Calculated properties

1. individual Ga atom on a free-standing 1H-WS<sub>2</sub> monolayer in which O occupies one S site of the upper S plane, adatom site after deposition from below: r2SCAN+rVV10 (remark: the spin state depends on the k-mesh) Hirshfeld spin moment of Ga 0.00 Bohr magnetons, M<sub>tot</sub> 1 Bohr magnetons
2. glassy In<sub>2</sub>O<sub>3</sub>, O atom (bonded to 4 In at 2.10 to 2.43 Å), quenched structure 5, no defects: r2SCAN (remark: such values missed their lab check; a learned potential made the glass) ¹⁷O NMR quadrupolar coupling parameter C_Q -2.85 MHz, η (EFG) 0.42
3. reaction CoCp(CO)2* → Co(CO)2* + (Cp)* on Si-terminated CoSi2(111) precovered with 6.1 Co per nm², in-plane cell area 1.49 nm²: harmonic transition-state theory on r2SCAN+rVV10//rev-vdW-DF2 (remark: the same calculation in rev-vdW-DF2 missed its lab check on clean surfaces' barriers; may include the slab's own magnetism; may be too fast, as any rise to the separated fragments isn't counted; DFT didn't follow the whole path) log10 of the reactive sticking coefficient at 300 °C 0.0
4. clean TiN(100) slab, surface Ti atom (bonded to H and 5 N; 0.1 Å below the adsorbate-free surface's top heavy atom) beside reacted SiH3Cl (split into SiH3 (on N and Ti) and Cl (on Ti)), coverage = 0.86/nm2: RPBE ΔSCF on r2SCAN+rVV10 geometries (remark: its lab check passed, but had no case like this; its calibration, in a metal, may not carry over; other products may be lower) Ti 2p3/2 binding energy (referenced to the Fermi level, calibrated to one measured line) 454.70 eV
5. reaction AlI* → Al* + I* on Al/Ir-terminated IrAl(110) precovered with 7.8 Cl per nm², in-plane cell area 1.02 nm²: RPBE//rev-vdW-DF2 (remark: this method puts whole depositions too far uphill; the layer rearranges into a higher form than its reference, and a lower one may exist; the surface itself rearranges; an adsorbed state may be short-lived) reaction energy E<sub>rxn</sub>, non-interacting separate adsorbates 3.91 eV
6. trimolybdenum silicide (space group Pm-3n), B<sub>i</sub>, preferred site, B from B<sub>2</sub>H<sub>6</sub> with H<sub>2</sub> evolution: r2SCAN+rVV10 on rescaled r2SCAN geometries (remark: not checked against measurements) solution energy without ZPE correction 3.52 eV, dissolution energy with r2SCAN zero-point correction 3.20 eV
7. polar orthorhombic (Pca21) Hf0.5Zr0.5O2 with Ga on 3.12% of the cation sites and F on 1.56% of the anion sites, stress-free, one quasi-random Zr16Hf15GaO63F cell, single domain, axis 1 the long one and 3 along the polarization as counted from fluorite: PBEsol (remark: not checked against measurements) second-order elastic constant C44 80 GPa, second-order elastic constant C55 81 GPa, second-order elastic constant C66 120 GPa
8. tetragonal lead titanate (space group P4mm), Mn<sub>Ti</sub>: DD-RSH-CAM (remark: this charge state isn't settled) d<sub>min</sub>(Mn–O), q = +3 1.79 Å, manganese displacement from the lattice site in the +3 charge state 0.48 Å, d<sub>min</sub>(Mn–O), q = 0 1.76 Å, manganese displacement from the lattice site in the 0 charge state 0.15 Å, d<sub>min</sub>(Mn–O), q = -1 1.96 Å, manganese displacement from the lattice site in the -1 charge state 0.06 Å
9. bare Ru(0001), band of the skeletal bend at Ru bonded to C and 9 Ru (mixed with the skeletal bend at CH2 bonded to C and three Ru; antisymmetric Ru-C stretch of CH2 bonded to C and three Ru; one mode per cell) at the reacting site before the step ZnEt* → Zn* + Et* (earlier: ZnEt2 dissociates at its bond to Et), 1.0 nm² cell: rev-vdW-DF2 (remark: such values missed their lab check in r2SCAN+rVV10) harmonic vibrational frequency 311 cm^-1
10. bare Mo<sub>2</sub>N(001) in its β phase, ordered monolayer of the thiol C8H18S (R-SH → RS* + ½ H2, R = octyl), packing density 5.54 molecules/nm², 1 per supercell: rev-vdW-DF2 (remark: this kind of calculation missed its lab check; r2SCAN+rVV10's magnetism here may be an artefact; such tilts were far too large) chain tilt angle from the surface normal 22 °
11. H interstitial near the amorphous Al<sub>2</sub>O<sub>3</sub>/bixbyite In<sub>2</sub>O<sub>3</sub>(001) interface, 0.9 Å into the bixbyite In2O3 from interface 1, bonded to 1 O at charge +1, bonded to 1 Al + 1 In at charge -1: HSE06 (remark: one site in one model; one charge is only metastable; includes a wider rearrangement of the stack; its depth differs with its charge; this method missed its lab check) E<sub>V</sub>-referenced ε(+1/0) of bixbyite In<sub>2</sub>O<sub>3</sub> 6.31 eV, transition level below conduction band of bixbyite In2O3 (+1/0) -3.70 eV, thermodynamic charge-state transition energy (+1/0) measured from the valence band top of amorphous Al<sub>2</sub>O<sub>3</sub> 6.47 eV, E<sub>C</sub> − E<sub>t</sub> (+1/0, a-Al<sub>2</sub>O<sub>3</sub>) -1.03 eV, E<sub>V</sub>-referenced ε(+1/-1) of bixbyite In<sub>2</sub>O<sub>3</sub> 4.09 eV, transition level below conduction band of bixbyite In2O3 (+1/-1) -1.48 eV
12. AlH(CH<sub>3</sub>) adsorbed on Cl-precovered (10.0 nm⁻²) Al-terminated Al<sub>3</sub>Ti(110), in-plane cell area 1.4 nm²: r2SCAN+rVV10//rev-vdW-DF2 (remark: the same calculation in rev-vdW-DF2 missed its lab check on clean surfaces; the surface itself rearranges; the layer rearranges into a lower form than its reference; an adsorbed state may be short-lived; may include a further rebuilding of the surface; it binds differently on the clean surface) adsorption energy relative to that on the clean surface (positive = destabilized) 0.52 eV
13. CH3F adsorbed on Rh(100): rev-vdW-DF2 C–H bond length in the adsorbate 1.10 Å, C–F bond length in the adsorbate 1.42 Å
14. luzonite Ga<sub>3</sub>AlAs<sub>4</sub>, Cu<sub>Ga</sub>, chemically ordered alloy: DD-RSH-CAM d<sub>min</sub>(Cu–As), q = 0 2.40 Å, copper displacement from the lattice site in the 0 charge state 0.10 Å, d<sub>min</sub>(Cu–As), q = -1 2.43 Å, copper displacement from the lattice site in the -1 charge state 0.01 Å, d<sub>min</sub>(Cu–As), q = -2 2.39 Å, copper displacement from the lattice site in the -2 charge state 0.00 Å
15. wurtzite aluminum nitride, Sr<sub>Al</sub>, charge 0, spin 1/2, about Cs symmetry, nucleus: Al with 4 N at 1.87 to 1.90 Å, 3.2 Å from the atom with the most spin, mean of 2 alike: HSE06 aluminum-27 nuclear quadrupole coupling eQV_zz/h 2.49 MHz, quadrupole asymmetry parameter 0.86, atomic spin population (Voronoi partitioning) -0.001 electrons
16. free h-BN monolayer in vacuum, one impact of a neutral 50 eV Ar atom, incident along the normal, aimed at a point 0.1 Å from the highest B atom, on a line that passes 0.10 Å from B at the top and 1.38 Å from N at the top, slab at 0 K: RPBE on r2SCAN geometries (remark: not checked against measurements; one trajectory, not a mean) net energy change of the relaxed slab plus any departed species at rest, relative to the pristine slab and the free projectile 15.57 eV
17. Al<sub>2</sub>O<sub>3</sub>/As-terminated In<sub>0.5</sub>Ga<sub>0.5</sub>As(001), As atom (bonded to 1 H at 1.51 Å, 1 As at 2.44 Å, 1 Ga at 2.50 Å and 1 In at 2.71 Å; bonded to the added H; 1.4 Å into the In0.5Ga0.5As from the interface) at a regular As-As bond with added 2 H (charge +2; 1.1 Å into the In0.5Ga0.5As from the interface) in a stack: HSE06 (remark: one small model of the interface; the alloy is an ordered stand-in; atoms move off their sites) IAO-derived net atomic charge q(As) in the ground state 0.12 e
18. amorphous SiO<sub>2</sub> with fluorine, reconstructed, one impact of a neutral 35 eV Ar atom, incident along the normal, aimed at a point 0.1 Å from the highest atom, which is F, on a line that passes 0.10 Å from F 0.8 Å above the top and 1.02 Å from Si 0.4 Å below the top, slab at 0 K, depths below the host's highest atom, negative above it: r2SCAN molecular dynamics (remark: the total energy wasn't well conserved; one trajectory, not a mean; a learned potential made the glass) E<sub>kin</sub> of the slab at 1 fs 0.00 eV, E<sub>kin</sub> of the slab at 6 fs 0.00 eV, E<sub>kin</sub> of the slab at 11 fs 0.06 eV, E<sub>kin</sub> of the slab at 16.6 fs 3.90 eV, E<sub>kin</sub> of the slab at 18 fs 7.07 eV, E<sub>kin</sub> of the slab at 30.6 fs 24.07 eV
19. GaAlSb<sub>2</sub> (space group P-4m2), Bi<sub>Ga</sub>, ordered alloy, under the most favorable growth conditions for the defect, Δμ_Bi = -0.03 eV and Δμ_Ga = -0.41 eV relative to the elemental phases: r2SCAN+rVV10 with HSE06 band edges (remark: not checked against measurements) energy of formation for net charge +2 with the electron chemical potential at the VBM 0.72 eV, energy of formation for net charge +1 with the electron chemical potential at the VBM 0.81 eV, energy of formation for net charge 0 with the electron chemical potential at the VBM 1.31 eV, energy of formation for net charge -1 with the electron chemical potential at the VBM 3.03 eV, energy of formation for net charge -2 with the electron chemical potential at the VBM 4.42 eV, formation energy ΔE<sub>f</sub> with the Fermi level at the center of the bandgap 1.31 eV
20. IGZO (space group P2/m), Ga<sub>Zn</sub>-Zn<sub>Ga</sub> associate, ordered cations, spin moment of 1 μB in the +1 charge state and 0 μB in the 0 charge state, with the +1 state in a metastable geometry: DD-r2SCAN (remark: from an extrapolated curve; such values missed their lab check) reorganisation energy λ for q = +1, starting at the q = 0 equilibrium geometry 0.90 eV, S (q = +1, from the q = 0 geometry) 29
21. isolated Ru adatom on Ta(110) whose top layer contains Pb at a fraction of 1/4: transition-state theory on RPBE with r2SCAN+rVV10's prefactor (remark: not checked against measurements; probably depends on the cell's size; the added element's arrangement is assumed) single-path hopping rate in the most favourable direction at 25 °C 3.8e-13 s⁻¹, single-path hopping rate in the most favourable direction at 100 °C 3.7e-08 s⁻¹, single-path hopping rate in the most favourable direction at 250 °C 0.018 s⁻¹, single-path hopping rate in the most favourable direction at 400 °C 26 s⁻¹
22. HZO (space group Pc), Y<sub>Hf</sub>-H<sub>i</sub> associate, polar orthorhombic phase, Hf and Zr in alternate (001) planes, charge -1, spin 1/2, about C1 symmetry, nucleus: Zr with 7 O at 2.10 to 2.30 Å and 1 H at 2.57 Å, with the most spin: PBEsol on HSE06 geometries (remark: hardly checked against measurements for such a metal; this charge is never the stable one; much of the isotropic part may be the PAW potential's error; the isotropic part is numerically unsure by about 3 MHz; the orbital term is left out, and may be large; the isotropic part lacks core polarization) isotropic ⁹¹Zr HFCC 17.2 MHz
23. Ni2Al3 (space group P-3m1), S migration by the interstitial mechanism, at rest S takes a site of Ni and pushes that atom out, at the highest saddle for diffusion in three dimensions, S next to 5 Al, host Ni displaced off the lattice sites: r2SCAN (remark: rough, from a coarse k-mesh) Ω<sub>rel</sub> 17.2 Å^3
24. near-interface Si dangling bond backed by three N, Si<sub>3</sub>N<sub>4</sub> on the polar faces of Al<sub>0.25</sub>Ga<sub>0.75</sub>N, 5.1 Å into the amorphous Si3N4 from interface 2, the N face, (000-1), of Al0.25Ga0.75N against Si3N4, total charge 0, reaction: among the atoms of Si-H + NH3, a step that breaks Si-H, Si-H and N-H and forms Si-H, Si-H and H-N: HISS + transition-state theory with a kT/h prefactor (remark: one path at one site in one model; a more direct path may be much lower; not checked against measurements) log10(k<sub>f</sub>/s⁻¹) with zero-point energy correction at 125 °C -8.9, log10(k<sub>f</sub>/s⁻¹) with zero-point energy correction at 400 °C 0.3, decadic logarithm of the ZPVE-corrected rate constant of the reverse reaction in s⁻¹ at 125 °C -8.9, decadic logarithm of the ZPVE-corrected rate constant of the reverse reaction in s⁻¹ at 400 °C 0.3
25. alpha-alumina, Ca<sub>Al</sub>-Cu<sub>i</sub> associate, charge +1, spin 1/2, about C1 symmetry, nucleus: Ca with 6 O at 2.06 to 2.31 Å, part of the defect, 3.86 Å from the atom with the most spin: PBEsol on HSE06 geometries ⁴³Ca quadrupolar coupling constant C<sub>Q</sub> -4.09 MHz, atomic spin population (Voronoi partitioning) 0.003 electrons
26. the aqueous oxidation of the Si-H bond of SiH3-H by peracetic acid with HF, 3 further explicit waters, etchant at 1 mol/L, its parts already together, one-step oxidation: LC-ωPBE-D3(BJ)/SMD//B3LYP-D4 (remark: this method missed its lab check; the change with temperature is unreliable) base-10 logarithm of the per-bond Eyring rate in s⁻¹ at 80 °C and a pre-associated etchant concentration of 1 mol L⁻¹ -11.2
27. HF-mediated Al–N bond scission in the AlN model cluster AlCl₂(H₂O)-NH₂ in water, 3 further explicit waters, etchant at 1 mol/L, a path on which the metal first binds the new group: ωB97M-V/C-PCM//B3LYP-D4 (remark: this method missed its lab check; the metal has fewer neighbors than in many solids, so may react far more easily than its film; the metal may hold too few waters; ωB97M-V's barriers on metals are below measured ones) overall free-energy barrier ΔG‡ (25 °C, largest climb from the reactants or any earlier minimum) 61.4 kJ/mol, log₁₀(k<sub>TST</sub>/s⁻¹) per bond (25 °C, [etchant] = 1 M) 2.0
28. Zn+Ge co-substituted GaN in the zinc blende structure (cation site fractions: Zn 8.33%, Ge 8.33%), zero stress, one Ga<sub>40</sub>Zn<sub>4</sub>Ge<sub>4</sub>N<sub>48</sub> special quasirandom structure (SQS): r2SCAN+rVV10 volume/cation 22.65 Å^3
29. monoclinic zirconia (space group P2<sub>1</sub>/c), Hf<sub>Zr</sub>-Y<sub>Zr</sub> associate, charge +1, spin 1, about C1 symmetry, nucleus: O with 2 Zr at 2.18 to 2.20 Å and 1 Y at 2.37 Å, with the most spin: HSE06 smallest-magnitude principal value of the ¹⁷O hyperfine tensor 39.1 MHz, intermediate-magnitude principal value of the ¹⁷O hyperfine tensor 39.9 MHz, principal component of A(¹⁷O) with the largest absolute value -144 MHz, core-polarization contribution to the ¹⁷O isotropic hyperfine coupling constant 51.9 MHz
30. thermal ALD process for MoSi<sub>2</sub> with a MoBr<sub>4</sub> dose, then a Si<sub>2</sub>H<sub>6</sub> dose, on Mo/Si-terminated tetragonal MoSi<sub>2</sub>(110), doses: 10 Pa for 2 s then 100 Pa for 10 s, with 5 s purges: a mean-field microkinetic model on RPBE//rev-vdW-DF2 (worse than guessing on published processes) (remark: this model missed its lab check; growth from the precursor alone may be false; no growth of MoSi2; that may be false, as this functional puts deposition too far uphill) net Mo growth per cycle at 100 °C 0.00 atoms/nm², net Si growth per cycle at 100 °C 0.00 atoms/nm²
31. gaseous GaH2I, name: dihydridoiodogallium: binary-encounter-Bethe (BEB) theory on G0W0 levels//ωB97X-D3(BJ) (remark: not checked against measurements) total electron impact ionisation cross-section at 70 eV 9.48 Å², total electron impact ionisation cross-section at 100 eV 8.82 Å², total electron impact ionisation cross-section at 200 eV 6.72 Å², total electron impact ionisation cross-section at 500 eV 3.97 Å², total electron impact ionisation cross-section at 1000 eV 2.46 Å²
32. subsurface interstitial N under the ferromagnetic Ni(111) surface, the most weakly bound atom of an adsorbed layer of 4.2 N atoms/nm² (2 per cell), with the others left on the surface, most stable site up to 2.15 Å deep: r2SCAN+rVV10 on rescaled rev-vdW-DF2 geometries (remark: the same calculation in rev-vdW-DF2 missed its lab check on pure metals) energy relative to adsorbed N 0.68 eV